First-principles data

## cubic OsAl (Pm-3m, cubic), silicon diffusion via vacancies, substitutional on the Al site, paired with V_Al
RPBE on r2SCAN geometries results
remark: not checked against measurements; in the lowest pair an atom of Os has filled the Al vacancy and left its own site empty
binding energy of the solute–vacancy pair (positive values mean binding): 0.00 eV

## cubic RuSi (Pm-3m, cubic), zinc diffusion via vacancies, substitutional on the Ru site, paired with V_Ru
RPBE on r2SCAN geometries results
remark: not checked against measurements
binding energy of the solute–vacancy pair (positive values mean binding): 0.17 eV

## TiTaN2 (I41/amd), Fe migration by the vacancy mechanism, an ordered alloy, on N's site, paired with a vacancy of N
optB86b-vdW on r2SCAN geometries results
remark: not checked against measurements
binding energy of the solute–vacancy pair (positive values mean binding): 0.38 eV

## Mo3Al (Pm-3n), La migration by the vacancy mechanism, on Mo's site, paired with a vacancy of Mo
optB86b-vdW on r2SCAN geometries results
remark: not checked against measurements
binding energy of the solute–vacancy pair (positive values mean binding): 2.82 eV

## hexagonal Ti2AlN (P6_3/mmc, hexagonal), silver diffusion via vacancies, substitutional on the Al site, paired with V_Al
r²SCAN results
remark: not checked against measurements
binding energy of the solute–vacancy pair (positive values mean binding): 0.02 eV

## hexagonal TaN (P-62m, hexagonal), iridium diffusion via vacancies, substitutional on the Ta site, paired with V_Ta
RPBE on r2SCAN geometries results
remark: not checked against measurements; may not be converged with the cell's size
binding energy of the solute–vacancy pair (positive values mean binding): 0.07 eV

## cubic NbC (Fm-3m, cubic), titanium diffusion via vacancies, substitutional on the Nb site, paired with V_Nb
r²SCAN results
remark: not checked against measurements
binding energy of the solute–vacancy pair (positive values mean binding): -0.06 eV

## Ni3Si (Pm-3m), Nb migration by the vacancy mechanism, on Ni's site, paired with a vacancy of Ni
PBEsol on r2SCAN geometries results
remark: not checked against measurements
binding energy of the solute–vacancy pair (positive values mean binding): 0.39 eV

## cubic Ta (Im-3m, cubic), potassium diffusion via vacancies, substitutional on the Ta site, paired with V_Ta
r²SCAN results
remark: not checked against measurements; may not be converged with the cell's size
binding energy of the solute–vacancy pair (positive values mean binding): 1.73 eV

## orthorhombic ZrSi2 (Cmcm, orthorhombic), cobalt diffusion via vacancies, on Si's site, paired with a Si vacancy, axes c < a < b
PBEsol on r2SCAN geometries results
remark: not checked against measurements
binding energy of the solute–vacancy pair (positive values mean binding): 0.86 eV

## TiSi2 (Cmcm), Ni migration by the vacancy mechanism, on Ti's site, paired with a vacancy of Ti, axes a < c < b
r²SCAN results
remark: not checked against measurements
binding energy of the solute–vacancy pair (positive values mean binding): 0.14 eV

## cubic RhAl (Pm-3m, cubic), gallium diffusion via vacancies, substitutional on the Rh site, paired with V_Rh
r²SCAN results
remark: not checked against measurements
binding energy of the solute–vacancy pair (positive values mean binding): 0.21 eV